compound & space group & functional & static relative permittivity & experimental value \\
\hline
post-aragonite SrCO3 & Pmmn & r2SCAN meta-GGA & 20.0 & SrCO3 (strontianite): static permittivity 8.85 (at 167 kHz) \\
MgMnHfS4 & #74 & r²SCAN and PBEsol+U & 19.4 & - \\
CrOCl & #59 & r²SCAN+U+rVV10 and HSE06 & 6.6 & - \\
SrCa4Te5 & I4/mmm & r²SCAN and r²SCAN+rVV10 & 11.3 & - \\
hilgardite-1A (Ca2B5O9Cl·H2O) & - & r2SCAN meta-GGA & 8.3 & - \\
Zr3SnO8 & #121 & r2SCAN meta-GGA & 65.3 & - \\
foordite (SnNb2O6) & - & r2SCAN meta-GGA & 106.0 & - \\
KAsSe2 & #9 & r²SCAN and r²SCAN+rVV10 & 7.9 & - \\
CsCrV2O7 & #13 & r²SCAN+U and HSE06 & 12.9 & - \\
SrMnSbF & #129 & PBEsol+U & 15.5 & - \\
LiMnO2 & #59 & r²SCAN+U and HSE06 & 27.3 & - \\
SrGa2S4 & #66 & r2SCAN meta-GGA & 8.8 & SrGa2S4 (orthorhombic, Fddd): static permittivity 14 \\